Computed values

Crystal & Case & Theory & Remark & Result \\
\hline
oxygen vacancy in amorphous indium–zinc oxide (In:Zn atomic ratio 1:1) & model 5 (162 atoms/cell) & HISS + transition-state theory with r²SCAN prefactors & a learned potential made the glass; not checked against measurements; the highest saddle's energy is only estimated; corrected for the glass's own relaxation & activation energy of the defect's diffusivity (charge +2, 100 to 400 °C) 1.26 eV; log10 of the diffusivity's Arrhenius prefactor in cm²/s (charge +2, 100 to 400 °C) -2.2 \\
OH-terminated SiO2(101) (α-cristobalite, single silanols, 4.9 OH nm⁻²) & etch step (*NH)(*O)2SiF + HF(g) → (*NH)(*O)SiF2 + *OH (HF breaking the Si-O back bond; NH in place of one of the site's O neighbours), 1.63 nm² surface cell & HSE06-D3(BJ)//r²SCAN+rVV10 with a CCSD(T) cluster correction & r2SCAN+rVV10 missed its lab check on barriers & activation barrier (from the adsorbed state) 1.68 eV; transition-state energy (relative to the separated reactants) 1.06 eV; reverse barrier 0.62 eV \\
HBr adsorbed on Ge(100)-(2×1), with one H on each dimer atom & coverage 0.78 per nm², intact & HSE06-D3//r²SCAN+rVV10 & not checked against measurements & adsorption energy (negative if bound) -0.29 eV \\
gas-phase dissociative electron attachment e⁻ + TaO(OMe) → TaO⁻ + OCH3 & - & PBE0-D3(BJ)//ωB97X-D3(BJ) & not checked against measurements & thermochemical threshold energy at 0 K 3.62 eV \\
gas-phase ion-pair formation e⁻ + ZnH(hmds) → Zn(hmds)⁺ + H⁻ + e⁻ & hmds: bis(trimethylsilyl)amido & ωB97M-V//ωB97X-D3(BJ) & not checked against measurements & thermochemical threshold energy at 0 K 10.06 eV \\
gaseous BMe2(OAc) & name: (acetato)dimethylborane & ωB97M-V//ωB97X-D3(BJ) & - & C 2p share of the orbital emptied by vertical ionization 65 %; B 2p share of the orbital emptied by vertical ionization 16 %; H 1s share of the orbital emptied by vertical ionization 10 %; root-mean-square radius of the orbital emptied by vertical ionization 1.8 Å \\
amorphous InGaZnO_x (In/Ga/Zn molar ratio 2/1/1) & Ga atom (bonded to 4 O; 3.47 Å from the defect) at interstitial H (charge +1; as a hydroxyl; nearest metals In at 2.7 Å, In at 2.7 Å, In at 2.8 Å, In at 3.2 Å and Ga at 3.4 Å) & HSE06 on r²SCAN geometries & such values missed their lab check; a learned potential made the glass & quadrupole coupling C_Q of ⁷¹Ga 20.7 MHz \\
cyclo[C(CH2)CHCHCHCHCH](ads) on Mo(110) & - & rev-vdW-DF2 & this method missed its lab check & formation energy (against CH4(g) and H2(g)) 4.23 eV \\